Simulation summary

beta-Sn3N4 (P63/m), (0001) surface, 5.2 Å film | PBEsol (remark: doubtful: the gap is so narrow that the bands may be crossed or inverted) | calculated minimum direct band gap: 0.221 eV; vs measured: bulk Sn3N4 (γ, spinel, Fd-3m): band gap 1.55 eV